Q: What does PBEsol on HSE06 geometries give for S$_{\mathrm{O}}$-Lu$_{\mathrm{Hf}}$ in monoclinic hafnia (charge 0, spin 1/2, on the O site with 3 Hf at a mean 2.08 Å, about C1 symmetry, nucleus: O with 2 Hf at 2.02 to 2.08 Å and 1 Lu at 2.17 Å, 3.06 Å from the atom with the most spin) (remark: this charge is never the stable one)?
A: The isotropic part of the ¹⁷O hyperfine tensor is -4.98 MHz, the anisotropic ¹⁷O hyperfine coupling constant b (A∥ = a + 2b) is -3.42 MHz, the electric quadrupole interaction constant eQV_zz/h of O-17 is -1.07 MHz and the net spin within the atom's Voronoi cell is 0.024 electrons.

Task: estimate the DD-PBE0 on HSE06 geometries result for Na on Al's site in α-Al2O3 (space group R-3c) (charge -1, spin 1/2, about C1 symmetry, nucleus: O with 3 Al at 1.87 to 1.96 Å and 1 Na at 2.10 Å, with the most spin).
Answer: isotropic part of the ¹⁷O hyperfine tensor -55.8 MHz, anisotropic ¹⁷O hyperfine coupling constant b (A∥ = a + 2b) -110 MHz, electric quadrupole interaction constant eQV_zz/h of O-17 -11.5 MHz and net spin within the atom's Voronoi cell 0.678 electrons